Simulation summary

We ran r2SCAN on YGa₃As₂N₂ [Pmm2, no. 25] and found that its As–neighbour distance averaged over the 3 closest atoms is 2.496 angstrom.

We ran r2SCAN on BaGe₇As₃P₉ [P1, no. 1] and found that its As–neighbour distance averaged over the 3 closest atoms is 2.433 angstrom.

We ran HSE06 on K₄In₄As₃P [P1, no. 1] and found that its As–neighbour distance averaged over the 3 closest atoms is 2.740 angstrom.

When Rb2Na2Pb4Sb3As [Cm] is calculated with PBEsol, the As–neighbour distance averaged over the 3 closest atoms is 2.850 angstrom and the Sb–neighbour distance averaged over the 3 closest atoms is 2.987 angstrom.